Calculated properties

Task: estimate the r²SCAN result for B on Si's site next to C on Si's site in 3C-SiC in F-43m (3C polytype, charge 0, Cs symmetry, local vibrational mode: the 6th highest of 6, mostly of atoms other than the defect's C and B, in a phonon gap) (remark: its lab check passed, but had no case like this).
Answer: ¹²C→¹³C isotope shift of the harmonic frequency for the defect's C atom -1.4 cm^-1

Q: What does r²SCAN give for Na_Ga in GaN (charge +1, C3v symmetry, local vibrational mode: the 3rd highest of 3, mostly of atoms other than the defect's Na, in a phonon gap) (remark: its lab check passed, but had no case like this; the ground state's spin is unsure)?
A: The isotopic shift in harmonic frequency on replacing ¹⁴N with ¹⁵N at a site 2.24 Å from the defect's Na is -11.7 cm^-1.